Computed values

We ran SCAN on CuSO4·5H2O (space group P-1) and found that its Cu spin moment is 0.78 μB.
We ran HSE06+D3 on Y-124 (space group Cmmm, orthorhombic) and found that its Cu spin moment is 0.68 μB.